clean monoclinic ZrO$_2$($\bar{1}$11) surface, Br atom (in Br3Si; bonded to Si, and to Zr of the surface) of reacted SiBr4 (split into Br3Si (on O and Zr) and Br (on Zr)), coverage 0.75 per nm² by HSE06 ΔSCF on r²SCAN+rVV10 geometries (remark: not checked against measurements; other products may be lower) → core-level Br 3d5/2 binding-energy shift (relative to Br bonded to Si in gaseous SiBr4) -0.71 eV
amorphous HfO2 with 6.7 F per nm², Br atom (bonded to H, and to Hf of the surface; donating an H bond to F) of intact adsorbed HBr, coverage 0.84 per nm² by PBEsol ΔSCF on r²SCAN+rVV10 geometries (remark: not checked against measurements; one small patch, and a learned potential made the glass; the surface is metastable, as it has a lower form; at best metastable, as a reacted form is lower; a bond of the surface opens) → core-level Br 3d5/2 binding-energy shift (relative to Br bonded to H in gaseous HBr) -1.62 eV
clean TiN(100) surface, Br atom (bonded to Ti, and to Ti of the surface; one of 4 alike) of intact adsorbed TiBr4, coverage 0.86 per nm² by RPBE ΔSCF on r²SCAN+rVV10 geometries (remark: not checked against measurements) → core-level Br 3d5/2 binding-energy shift (relative to Br bonded to Ti in gaseous TiBr4, after adding the adsorbate-free surface's work function) -3.87 eV
bare Ta(110), Br atom (bonded to 4 Ta of the surface) of reacted HBr (split into Br (on Ta) and H (on Ta)), coverage 0.81 per nm² by RPBE ΔSCF on r²SCAN+rVV10 geometries (remark: not checked against measurements; other products may be lower) → core-level Br 3d5/2 binding-energy shift (relative to Br bonded to H in gaseous HBr, after adding the adsorbate-free surface's work function) -2.54 eV
uncovered (110) face of molybdenum, Br atom (bonded to 3 Mo of the surface) of adsorbed atomic Br, coverage 0.89 per nm² by RPBE ΔSCF on r²SCAN+rVV10 geometries (remark: not checked against measurements) → core-level Br 3d5/2 binding-energy shift (relative to Br bonded to H in gaseous HBr, after adding the adsorbate-free surface's work function) -3.17 eV